hybrid DFT (HSE06) run on Ag₈Sn (space group #139) (remark: doubtful) finished: density of states within about 0.2 eV of the Fermi level = 0.195 states/eV per atom
DFT (r2SCAN) run on Ba₂CaAu (11-20) (space group #160), 8.9 Å film finished: density of states within about 0.2 eV of the Fermi level = 1.148 states/eV per atom
DFT (r2SCAN) run on FeCoPt (space group #44) finished: density of states within about 0.2 eV of the Fermi level = 0.842 states/eV per atom, mean Fermi velocity = 3.362 10⁵ m/s, spin polarisation near the Fermi level = -68.71 %, largest spin moment on one atom = 3.022 μB
DFT (LDA) run on CoNi₃Cu₂ (1 1 0) (space group #99), 3.5 Å film finished: density of states within about 0.2 eV of the Fermi level = 1.467 states/eV per atom, largest spin moment on one atom = 1.820 μB
DFT-PBEsol run on V2FePt3 (space group Cmmm), (010) surface, 5.7 Å film (remark: not the ground state; doubtful) finished: density of states within about 0.2 eV of the Fermi level = 1.253 states/eV per atom, spin polarisation near the Fermi level = 56.88 %, largest spin moment on one atom = 2.508 μB
rev-vdW-DF2 run on Hf2NbTe2 (space group I4/mmm), sheet, 1 layer (remark: doubtful) finished: density of states within about 0.2 eV of the Fermi level = 0.531 states/eV per atom
DFT (r2SCAN) run on FeNiSe₄ (0 0 1) (space group #14), 11.5 Å film (remark: doubtful) finished: density of states within about 0.2 eV of the Fermi level = 0.354 states/eV per atom, spin polarisation near the Fermi level = 32.22 %, largest spin moment on one atom = 1.877 μB
hybrid DFT (HSE06) run on Hf₆PtSe₂ (space group #189) finished: density of states within about 0.2 eV of the Fermi level = 0.368 states/eV per atom
r2SCAN+D3(BJ) run on KAgF₅ (1 0 0) (space group #12), 4.2 Å film finished: density of states within about 0.2 eV of the Fermi level = 0.068 states/eV per atom
DFT (r2SCAN) run on YPd₂ZnGa₂ (11-20) (space group #164), 4.3 Å film (remark: doubtful) finished: density of states within about 0.2 eV of the Fermi level = 0.487 states/eV per atom
hybrid DFT (HSE06) run on Ni2AgIn2 (space group P3m1), (11-20) surface, 8.6 Å film (remark: doubtful) finished: density of states within about 0.2 eV of the Fermi level = 0.440 states/eV per atom
hybrid DFT (HSE06) run on Nb2Sn (space group I4/mmm) finished: density of states within about 0.2 eV of the Fermi level = 0.329 states/eV per atom, mean Fermi velocity = 5.626 10⁵ m/s
r2SCAN+SOC run on Ca2Pd3Sb2 (space group C2/m), (100) surface, 9.9 Å film finished: density of states within about 0.2 eV of the Fermi level = 0.479 states/eV per atom
DFT (r2SCAN) run on Pt3Pd2Zn4 (space group P-3m1), (0001) surface, 8.0 Å film (remark: doubtful) finished: density of states within about 0.2 eV of the Fermi level = 0.257 states/eV per atom
hybrid DFT (HSE06) run on Ti₂Pt (1 0 0) (space group #139), 7.8 Å film finished: density of states within about 0.2 eV of the Fermi level = 0.673 states/eV per atom
vdW-DF run on Sc3Au2CuZn3 (space group P-62m), (10-10) surface, 6.1 Å film finished: density of states within about 0.2 eV of the Fermi level = 0.961 states/eV per atom
hybrid DFT (HSE06) run on Fe5Ir (space group P4/mmm) finished: density of states within about 0.2 eV of the Fermi level = 0.371 states/eV per atom, spin polarisation near the Fermi level = -40.73 %, largest spin moment on one atom = 3.323 μB
optB86b-vdW run on NbW₃ (1 1 0) (space group #225), 9.0 Å film finished: density of states within about 0.2 eV of the Fermi level = 0.717 states/eV per atom
optPBE-vdW run on BaMg₂Ag₂Ga₂ (10-11) (space group #166), 3.9 Å film finished: density of states within about 0.2 eV of the Fermi level = 0.592 states/eV per atom
DFT-PBEsol run on CrRu2Zn (space group P4/mmm), (110) surface, 6.1 Å film finished: density of states within about 0.2 eV of the Fermi level = 1.021 states/eV per atom
WC run on PdZrAs2, (100) film, about 8 Å thick (on the ordered crystal's own axes), with Zn for the outermost Pd finished: density of states within about 0.2 eV of the Fermi level = 0.499 states/eV per atom
DFT-PBEsol run on Ag₈Ge, thin (100)-oriented layer, about 9 Å thick finished: density of states within about 0.2 eV of the Fermi level = 0.276 states/eV per atom
DFT (r2SCAN) run on RuZn₂Si, thin (10-10)-oriented layer, about 10 Å thick (on the ordered crystal's own axes), with Rh for the outermost Ru (remark: doubtful) finished: density of states within about 0.2 eV of the Fermi level = 0.313 states/eV per atom
r2SCAN+SOC run on MgZr2 (space group C2/m), (10-11) surface, 10.9 Å film finished: density of states within about 0.2 eV of the Fermi level = 0.926 states/eV per atom
DFT-PBEsol run on Ta₅Mo₄Pt (space group #123) finished: density of states within about 0.2 eV of the Fermi level = 0.753 states/eV per atom
hybrid DFT (HSE06) run on ordered PdGe₀.₅Si₀.₅ (1 1 0) (space group #99), 9.6 Å film finished: density of states within about 0.2 eV of the Fermi level = 0.181 states/eV per atom
MVS run on ScRhCoIn (1 1 0) (space group #216), 4.4 Å film finished: density of states within about 0.2 eV of the Fermi level = 0.910 states/eV per atom
DFT-PBEsol run on NpNi₂Ge₂ (1 0 0) (space group #139), 8.0 Å film (remark: not the ground state) finished: density of states within about 0.2 eV of the Fermi level = 1.947 states/eV per atom, spin polarisation near the Fermi level = 73.80 %, largest spin moment on one atom = 3.676 μB
DFT-PBEsol run on Sr₄Mg₃, thin (110)-oriented layer, about 9 Å thick, with Zn for the outermost Mg (remark: doubtful) finished: density of states within about 0.2 eV of the Fermi level = 0.811 states/eV per atom
DFT (r2SCAN) run on Ta₈Ru (1 1 0) (space group #139), 6.9 Å film finished: density of states within about 0.2 eV of the Fermi level = 1.056 states/eV per atom
rev-vdW-DF2 run on ScGeTe₄ (space group #36), 2D slab, 1 layer finished: density of states within about 0.2 eV of the Fermi level = 0.428 states/eV per atom
hybrid DFT (HSE06) run on Pt₃Cu₄ (11-20) (space group #160), 4.0 Å film finished: density of states within about 0.2 eV of the Fermi level = 0.532 states/eV per atom